compound, symmetry, case, functional, remark, result
amorphous Si3N4 surface with 4.3 NH2 and 4.3 NH groups per nm², -, "F atom (in C4F5; bonded to C; F-C 1.37 Å; one of 3 alike) of reacted hexafluorobutadiene (split into C4F5 (on N) and F (on Si)), coverage 0.86 per nm²", PBEsol ΔSCF on r2SCAN+rVV10 geometries, "its lab check passed, but had no case like this; one small patch, and a learned potential made the glass; the surface is metastable, as it has a lower form; other products may be lower; less sure, as electrons probably drifted into a level that the hole pulls down", F 1s XPS peak position on a binding-energy scale zeroed at the adsorbate-free surface's vacuum level and calibrated with one measured line 690.95 eV
reaction Ru(C6H6)(chd)* + O* → Ru(cyclo[CH2CHCHCHCHCH])(C6H6)* + OH* on Ru(0001) precovered with 5.0 O per nm², -, "1.59 nm² cell, chd: 1,3-cyclohexadiene", RPBE//rev-vdW-DF2, the clean surface's cell may differ in width, "coverage-induced shift of the transition-state energy from its clean-surface value, both relative to the gas phase 0.01 eV"
a-In–Ga–Zn–O with cation ratio In:Ga:Zn = 1:2:1, -, "O atom (bonded to 1 In, 2 Ga and 1 Zn; 2.35 Å from the defect) at an O vacancy holding two H (charge 0; as two H on metals; the missing O was bonded to 1 Ga and 3 Zn; nearest metals Zn at 1.7 Å, Zn at 1.9 Å, Zn at 1.9 Å, Ga at 2.4 Å and In at 3.5 Å)", HSE06 on r2SCAN geometries, such values missed their lab check; a learned potential made the glass; includes a lasting rearrangement of the glass, C_Q(¹⁷O) -3.24 MHz
amorphous indium gallium oxide with an atomic In:Ga ratio of 1:5, -, "O atom (bonded to 3 Ga at 1.87 to 1.98 Å) (the higher in coupling of 2 such), defect-free, quenched sample 1", HSE06 on r2SCAN geometries, such values missed their lab check; a learned potential made the glass, C_Q(¹⁷O) 7.26 MHz
a-In–Ga–Zn–O with cation ratio In:Ga:Zn = 1:1:4, -, "Zn atom (bonded to 4 O; 3.59 Å from the defect) at an O vacancy holding one H (charge +1; as H on metal; the missing O was bonded to 2 Ga and 1 Zn; nearest metals Zn at 1.9 Å, Ga at 1.9 Å, Ga at 1.9 Å, Ga at 3.2 Å and Ga at 3.4 Å)", r2SCAN, such values missed their lab check; a learned potential made the glass, ⁶⁷Zn C_Q -18.1 MHz; EFG tensor asymmetry 0.26
CH3 on Co/Si-terminated CoSi(100) with 7.7 preadsorbed O atoms/nm², -, 1.17 nm² cell, rev-vdW-DF2, the surface itself rearranges; the layer rearranges into a lower form than its reference; the layer has a lower arrangement that the search missed, net atoms-in-molecules (AIM) charge of the adsorbate -0.58 e; work-function difference between the surface with and without the adsorbate -0.27 eV; highest harmonic wavenumber of the adsorbate 3053 cm-1
single Ta atom on freestanding 1T-ZrS2 monolayer with one S vacancy in the top S layer, -, -, RPBE on r2SCAN+rVV10 geometries, not checked against measurements; may not be converged; a trap on the path costs more to leave, "through-layer migration barrier for an atom landing on the upper face, relative to its landing site 1.08 eV; permeation barrier through the sheet from the lower side, relative to the adsorption site where the atom lands 1.93 eV"
wurtzite Al0.67Sc0.33N(0001) capacitor with short-circuited Pt(111) electrodes, -, "8 cation planes thick, ordered alloy with zigzag chains of the rarer cation, fcc Pt strained to fit the film, abrupt single-domain model, with 1/3 N removed for each outermost cation at its top interface, polarized away from the top interface", PBEsol with a finer k-mesh on r2SCAN+rVV10 geometries, not checked against measurements; includes any change in the interface's reconstruction, "energy change from the stoichiometric interface (relative to N2 at 0 K, uncorrected) 1.09 eV per N removed"
dissociation step Al(N(CH3)2)I2_ads → Al(N(CH3)2)I_ads + I_ads at the Al-terminated (110) facet of Al3Ti, -, -, harmonic transition-state theory on r2SCAN+rVV10//rev-vdW-DF2, the same calculation in rev-vdW-DF2 missed its lab check on barriers, "log₁₀ of the forward rate constant kf (s⁻¹) at 200 °C 11.7; log₁₀ of the forward rate constant kf (s⁻¹) at 300 °C 11.8; log₁₀ of the forward rate constant kf (s⁻¹) at 400 °C 11.9; log₁₀(k_−1/s⁻¹), reverse step, per site with θ = 1 for each reacting adsorbate, T = 300 °C 11.4; log10 of the reaction probability per gas-surface collision at 300 °C 0.0"
α-cristobalite SiO2 cut along the (101) plane and hydroxylated to 4.9 Q³ Si–OH groups per nm², -, "etch step (*O)3Si(NH2) + HF(g) + H2O(g) → (*O)2SiF(NH2) + *OH + H2O(g) (HF breaking the Si-O back bond, with H2O as the proton's relay), 1.63 nm² cell", r2SCAN+rVV10, -, zero-point contribution to the activation barrier measured from the adsorbed reactant 0.03 eV; ZPE correction to the transition-state energy relative to the separated reactants 0.23 eV; ΔZPE for co-adsorption of both molecules prior to reaction 0.19 eV; ZPVE term in ΔEr (sep. reactants → sep. products) 0.12 eV
amorphous indium gallium oxide with an atomic In:Ga ratio of 1:1, -, "O atom (bonded to 1 In and 2 Ga at 1.82 to 2.16 Å), defect-free, quenched sample 3", r2SCAN with semicore states, such values missed their lab check; a learned potential made the glass, C_Q(¹⁷O) 5.16 MHz
cubic RhAl, #221, "freestanding (111) thin film (t = 1.8 nm), 21 atomic layers, both faces Al-terminated", PBEsol + non-self-consistent spin-orbit coupling on rescaled r2SCAN geometries, -, N(EF) 0.315 states/(eV atom)